{"formula": "diffusion of the pair of substitutional Ti and a vacancy on Al sites in bulk Al3Sc", "xc": "RPBE", "remark": "the same calculation in r2SCAN missed its lab check; not relaxed in its magnetic state", "E_m [eV]": 1.01}
{"formula": "Si0.5Ge0.5(100) with all dimers as OH–Si–Ge–H, alternating in orientation along the row", "case": "Cl atom (bonded to H and 3 F) of intact adsorbed ClF3, coverage 0.82 per nm²", "xc": "r²SCAN on r²SCAN+rVV10 geometries", "remark": "one random arrangement of the alloy; at best metastable, as a reacted form is lower; less sure, as electrons probably drifted into a level that the hole pulls down", "Bader charge on Cl in the core-hole state, including the charge of the hole [e]": 0.90, "screening electrons gained by the adsorbate with the core hole (Bader count, which overstates charge transfer)": 0.62}
{"formula": "gaseous Mg(NMe2)(OH)", "case": "name: (dimethylamido)(hydroxo)magnesium", "xc": "G0W0@ωB97X-D3(BJ)//ωB97X-D3(BJ)", "remark": "not checked against measurements", "E_B of occupied level 8 (numbered from the HOMO, degenerate levels grouped) [eV]": 15.6, "E_B of occupied level 9 (numbered from the HOMO, degenerate levels grouped) [eV]": 16.1, "E_B of occupied level 10 (numbered from the HOMO, degenerate levels grouped) [eV]": 19.6, "E_B of occupied level 11 (numbered from the HOMO, degenerate levels grouped) [eV]": 22.5, "E_B of occupied level 12 (numbered from the HOMO, degenerate levels grouped) [eV]": 26.7, "E_B of occupied level 13 (numbered from the HOMO, degenerate levels grouped) [eV]": 29.2}
{"formula": "reaction Al(CH3CH(CH2)CH3)3I* + Cu* → Al(CH3CH(CH2)CH3)2I* + Cu(CH3CH(CH2)CH3)* on Al/Cu-terminated θ-CuAl2(101)", "xc": "harmonic transition-state theory on r²SCAN+rVV10//rev-vdW-DF2", "remark": "the same calculation in rev-vdW-DF2 missed its lab check on barriers", "log10 of the forward rate coefficient in s⁻¹ per surface site at 200 °C, for unit coverages of the reactants": 3.8, "log10 of the forward rate coefficient in s⁻¹ per surface site at 300 °C, for unit coverages of the reactants": 5.3, "log10 of the forward rate coefficient in s⁻¹ per surface site at 400 °C, for unit coverages of the reactants": 6.4}